Computed values

compound, symmetry, experiment, theory, result
InBaS2Cl, Pmc21, -, r2SCAN+rVV10, density 4.23 g/cm³; energy above competing phases 52 meV/atom; cohesive energy 4.26 eV/atom
PbZrF6 (lead zirconium fluoride), Fm-3m, PbZrF6 (Cmme): density 5.9 g/cm³, PBE, density 3.73 g/cm³; cohesive energy 5.27 eV/atom
Bi2Sr2O4Te, I41/amd, -, r2SCAN+rVV10, density 5.82 g/cm³; cohesive energy 4.45 eV/atom
Si3N2H3Cl11, P1, -, r2SCAN+D4, density 1.94 g/cm³